Calculated properties

When heavily V-doped Si$_3$Ge (P-4m2) with 2.08% substitution on the Si sublattice (7.5×10²⁰ cm⁻³) (ordered alloy host, neutral dopants in a periodic supercell, site with 2 Si and 2 Ge neighbors, lattice fixed at undoped r2SCAN values, C$_{2v}$ site) is calculated with r²SCAN (remark: not checked against measurements; another form is close in energy, and other methods may prefer it), the mean V nearest-neighbour bond length is 2.447 Å, the shortest V nearest-neighbor distance is 2.438 Å, the longest V nearest-neighbor bond length is 2.457 Å, the deviation of the vanadium position from the ideal site is 0.05 Å, the magnetic moment per dopant atom is 1.03 μB and the average first-shell distance around the replaced atom in the undoped lattice is 2.379 Å.